Computed values

[GGA-PBEsol] Y4NS3 in Cmmm: intrinsic resistivity at 300 K = 30.3 μΩ cm
[PET-MAD-S 1.6 (machine-learned potential)] In2Ga2PAs3 in P3m1, at 4 GPa: minimum optical phonon frequency ω_min at the Γ point (imaginary modes negative) = 37.72 cm-1
[HSEsol] Cu2LaSi3 in P6/mmm: density of states N(E) averaged over approximately E_F ± 0.2 eV = 0.235 states/eV per atom, Voigt–Reuss–Hill shear modulus = 53.65 GPa, Hill Young's modulus E_H = 139.6 GPa, single-crystal elastic constant C11 = 180.9 GPa, single-crystal elastic constant C12 = 87.81 GPa, single-crystal elastic constant C13 = 69.26 GPa
[HSE] Hg3NI3 in Pm (remark: without LO-TO splitting): maximum zone-center phonon frequency (no LO-TO splitting) = 546 cm-1